Calculated properties

clean (111) surface of iridium, O atom (bonded to 3 Ir of the surface) of the adsorbed product of the step RuO4 → RuO3* + O*, adsorbed at a surface density of 0.98 × 10¹⁴ per cm² | r2SCAN+rVV10 (remark: the product may have lower forms) | shortest O–Ir bond length to the surface: 2.03 Å | longest adsorbate–surface O–Ir bond: 2.04 Å | vertical distance above the highest heavy atom of the adsorbate-free surface: 1.3 Å